Calculated properties

Compound, Space group, Case, Method, Remark, Formation energy from the elements [eV atom⁻¹], measured
Al2GaNi9, P4/mmm, -, SevenNet-l3i5 (machine-learned potential), -, -0.4, -
wurtzite HgTe, -, starting from the wurtzite structure, r²SCAN+rVV10, -, -0.1, HgTe (F-43m): formation enthalpy -33.9 kJ/mol (298 K)
Mg4S2TeSe, P-4m2, -, PBEsol, -, -1.2, -
Cu2ZnTiS4, I-4, -, PET-OMat-S (machine-learned potential), -, -0.8, -
Nb2TaSrO6, Amm2, -, BLYP, doubtful: it includes the strain energy of another functional's geometry, -2.4, -
TaAlO4, P2/c, -, PBEsol, -, -3.0, -
hexagonal Sb4GeTe7, P-3m1, -, rev-vdW-DF2, -, -0.1, "formation enthalpy -135.32 kJ/mol, or -0.11687 eV/atom (layered tetradymite-like, 298 K, silver-saturated, extrapolated from 455-505 K, EMF of galvanic cells)"
Cu3Au7, C2, -, PET-OMat-S (machine-learned potential), -, 0.0, -
V2Sb2Fe2O9, P21/c, -, PBE+U, -, -2.0, -
ordered Sn0.25Ge0.75Te, Cm, -, PET-OMAD-S (machine-learned potential), -, -0.1, -
RuHfPb2O6, Fm-3m, -, PBEsol, -, -1.8, -
MoWGe2Si2, Amm2, -, LDA, -, -0.3, -
NiCo, Fd-3m, -, revTPSS, doubtful: it includes the strain energy of another functional's geometry, 0.0, -
ordered HgSe0.5Te0.5, Pmmm, -, PET-OMat-S (machine-learned potential), -, 0.0, -
Cd2ZnS2Se, P3m1, -, r²SCAN, doubtful: it includes the strain energy of another functional's geometry, -0.8, -
TiZrHf2S8, P2/m, -, r²SCAN+rVV10, -, -1.8, -